When YNiSb2 (P4/nmm) is calculated with r²SCAN, the resistivity times mean free path along worst axis is 39.3 ×10⁻¹⁶ Ω m².